Simulation summary

Crystal	System	Functional	Remark	Thermodynamic threshold energy at 0 K [eV]
gas-phase ion-pair formation e⁻ + IrCp(chd) → Ir(chd)⁺ + Cp⁻ + e⁻	chd: 1,3-cyclohexadiene	r2SCAN-D4//ωB97X-D3(BJ)	not checked against measurements	9.69
the gas-phase ion-pair formation e⁻ + SiH2(OMe)2 → SiH2(OMe)⁺ + OCH3⁻ + e⁻	-	PBE0-D3(BJ)//ωB97X-D3(BJ)	not checked against measurements	10.47
the gas-phase dissociative ionization e⁻ + SiH2F → SiH2⁺ + F + 2 e⁻	-	r2SCAN-D4//ωB97X-D3(BJ)	not checked against measurements	14.54
gas-phase dissociative ionization e⁻ + ZnH(SMe) → ZnH⁺ + SMe + 2 e⁻	-	PBE0-D3(BJ)//ωB97X-D3(BJ)	not checked against measurements	11.19